Simulation summary

HSE06 hybrid DFT predicts that O5PaPbV (space group C2/c, no. 15) has a calculated direct band gap of 2.05 eV and a calculated E_g^SOC of 1.93 eV.